Simulation summary

Within ωB97M-V/C-PCM//B3LYP-D4, the oxidation of the In–P bond in the InP cluster model In(OH)2(H2O)-PH2 by H2O2 in aqueous solution (1 M etchant, +2 explicit H2O, multi-step oxidation) (remark: this method missed its lab check; B3LYP-D4 and ωB97M-V disagree, so the saddle may be misplaced; probably too high, as this functional overestimates saddles with a long O-O bond; the metal has fewer neighbors than in many solids, so may react far more easily than its film; the metal may hold too few waters; ωB97M-V's barriers on metals are below measured ones) is found to have a maximum Gibbs energy rise from the reactants or any minimum to a later transition state at 25 °C of 128.7 kJ/mol and a log10 of the Eyring rate constant per bond (s⁻¹) at 25 °C and 1 M etchant of -9.7.
Within ωB97M-V/C-PCM//B3LYP-D4, the aqueous-phase scission of the Si-C linkage by NH2O⁻ in the Si(OSiH3)2(OH)-CH3 cluster representing an organosilicate low-κ dielectric (1 M etchant plus 3 more explicit water molecules, associative channel, second alternative to the lowest channel identified) (remark: this method missed its lab check) is found to have a maximum Gibbs energy rise from the reactants or any minimum to a later transition state at 25 °C of 158.4 kJ/mol.